Relaxed structures from a DFT study of the reaction HCOOH* → COOH* + H* on Ir(111) precovered with 2.9 PF3 per nm²

They can include metastable forms and reference structures, such as a clean host or a free molecule. Learned potentials proposed many of the starting structures, and made any amorphous part.

A slab (F9Ir96P3), relaxed in rev-vdW-DF2 with the first 64 atoms held:
108
Lattice="10.9144 0 0 -5.4572 9.4522 0 0 0 27.5" pbc="T T F"
Ir 1.364 0.788 6
Ir 4.093 0.788 6
Ir 6.822 0.788 6
Ir 9.55 0.788 6
Ir 0 3.151 6
Ir 2.729 3.151 6
Ir 5.457 3.151 6
Ir 8.186 3.151 6
Ir -1.364 5.514 6
Ir 1.364 5.514 6
Ir 4.093 5.514 6
Ir 6.822 5.514 6
Ir -2.729 7.877 6
Ir 0 7.877 6
Ir 2.729 7.877 6
Ir 5.457 7.877 6
Ir 0 0 8.228
Ir 2.729 0 8.228
Ir 5.457 0 8.228
Ir 8.186 0 8.228
Ir -1.364 2.363 8.228
Ir 1.364 2.363 8.228
Ir 4.093 2.363 8.228
Ir 6.822 2.363 8.228
Ir -2.729 4.726 8.228
Ir 0 4.726 8.228
Ir 2.729 4.726 8.228
Ir 5.457 4.726 8.228
Ir -4.093 7.089 8.228
Ir -1.364 7.089 8.228
Ir 1.364 7.089 8.228
Ir 4.093 7.089 8.228
Ir 0 1.575 10.456
Ir 2.729 1.575 10.456
Ir 5.457 1.575 10.456
Ir 8.186 1.575 10.456
Ir -1.364 3.938 10.456
Ir 1.364 3.938 10.456
Ir 4.093 3.938 10.456
Ir 6.822 3.938 10.456
Ir -2.729 6.301 10.456
Ir 0 6.301 10.456
Ir 2.729 6.301 10.456
Ir 5.457 6.301 10.456
Ir -4.093 8.665 10.456
Ir -1.364 8.665 10.456
Ir 1.364 8.665 10.456
Ir 4.093 8.665 10.456
Ir 1.364 0.788 12.684
Ir 4.093 0.788 12.684
Ir 6.822 0.788 12.684
Ir 9.55 0.788 12.684
Ir 0 3.151 12.684
Ir 2.729 3.151 12.684
Ir 5.457 3.151 12.684
Ir 8.186 3.151 12.684
Ir -1.364 5.514 12.684
Ir 1.364 5.514 12.684
Ir 4.093 5.514 12.684
Ir 6.822 5.514 12.684
Ir -2.729 7.877 12.684
Ir 0 7.877 12.684
Ir 2.729 7.877 12.684
Ir 5.457 7.877 12.684
Ir 5.462 0.005 14.916
Ir 1.378 2.367 14.896
Ir 4.107 2.36 14.913
Ir 6.814 2.357 14.912
Ir 9.545 2.366 14.899
Ir -2.726 4.735 14.913
Ir 0.005 4.732 14.887
Ir 2.737 4.738 14.914
Ir 5.464 4.723 14.887
Ir -4.082 7.077 14.912
Ir -1.366 7.083 14.916
Ir 1.373 7.084 14.915
Ir 4.088 7.077 14.914
Ir -2.715 9.445 14.888
Ir 2.726 9.445 14.887
Ir 5.461 9.439 14.896
Ir 0.016 1.566 17.075
Ir 2.718 1.566 17.073
Ir 8.226 1.567 17.069
Ir -1.337 3.91 17.073
Ir 1.358 3.917 17.069
Ir 4.11 3.934 17.069
Ir 6.824 3.934 17.071
Ir 0.018 6.285 17.068
Ir 5.476 6.288 17.069
Ir -4.091 8.68 17.068
Ir -1.368 8.664 17.067
Ir 1.385 8.663 17.068
Ir 4.107 8.68 17.074
Ir 5.47 1.568 17.303
Ir -2.713 6.293 17.304
Ir 2.745 6.295 17.303
P 5.47 1.563 19.458
P -2.707 6.291 19.458
P 2.745 6.297 19.458
F 4.804 0.362 20.223
F 6.839 1.585 20.226
F 4.764 2.737 20.228
F 2.082 5.1 20.228
F 7.547 5.088 20.226
F -1.332 6.314 20.221
F 4.117 6.322 20.224
F -3.41 7.462 20.232
F 2.041 7.474 20.226
